DFT results

At the HSEsol level, the orthorhombic Cu2CdSiS2Te2 (1 1 0) surface (No. 42) (t_film = 8.6 Å) shows an electron affinity χ of 4.80 eV.
At the HISS level, the trigonal Na2Ta2SeS3 (11-20) surface (No. 156) (t_film = 5.1 Å) (remark: doubtful: the run may have ended in a false, metastable or unconverged electronic or spin state) shows an electron affinity χ of 3.36 eV.
At the HSE level, the trigonal RbNiInCl6 (11-20) surface (No. 149) (t_film = 9.5 Å) shows an electron affinity χ of 3.92 eV.
At the MS-B86bl level, the tetragonal MgHg2Zn2Se5 (1 0 0) surface (No. 119) (t_film = 4.2 Å) shows an electron affinity χ of 3.60 eV.
At the HSE level, a Cd_Zn center in a sheet of zinc molybdate (1 in every 6 substituted) (remark: doubtful) shows an electron affinity χ of 4.19 eV.
According to HSE, the rhombohedral strontium stannate (11-20) surface (No. 167) (t_film = 11.5 Å) has an electron affinity χ of 4.22 eV.
According to HSEsol, the orthorhombic KAuSe (0 1 0) surface (No. 63) (t_film = 8.1 Å) has an electron affinity χ of 2.18 eV.
According to r²SCAN, the (010) surface of Pb4SnS2Se3 (Cm) (6.4 Å film) has an electron affinity χ of 3.84 eV.
At the HSE12s level, the tetragonal RuIr2Cu2Al4 (1 0 0) surface (No. 119) (t_film = 4.0 Å) shows an electron affinity χ of 4.30 eV.
According to r²SCAN+D4, the tetragonal Mg2SeTe (1 1 0) surface (No. 122) (t_film = 4.4 Å) has an electron affinity χ of 2.87 eV.
At the HSE level, the (010) surface of Ag2HgGeS3Se (Cm) (11.9 Å film) shows an electron affinity χ of 4.77 eV.
At the r²SCAN level, a freestanding sheet of Hf2TiSe6 shows an electron affinity χ of 5.24 eV.